Q: What does RPBE//rev-vdW-DF2 give for the reaction CH3C(C)C(C)CH2* + O* → CH2C(C)C(C)CH2* + OH* on the Ru(10-15) surface (remark: not checked against measurements)?
A: The reaction energy (each species adsorbed separately) is 0.44 eV.

Q: What does HSE06-D3(BJ)//r2SCAN+rVV10 with a CCSD(T) cluster correction give for the etch step (*O)SiF3 + ClF3(g) → *OClF2 + SiF4(g) (ClF3 breaking the last Si-O back bond; once the site has reacted with 1 HF) on a-SiO2 with 4.1 F atoms/nm² (at the silicon atom originally bound to fluorine at 1.56, 1.57 and 1.57 Å and to oxygen at 1.61 Å, with the 1.61 Å bond being cleaved, 1.45 nm² slab model) (remark: not checked against measurements; one patch of a glass that a learned potential made; one site of one small amorphous model; other bonds change too; the surface is metastable, as it has a lower form)?
A: The reaction energy (from the separated reactants to the separated products) is 0.01 eV and the reaction energy (from the separated reactants to the adsorbed products, before desorption) is -0.35 eV.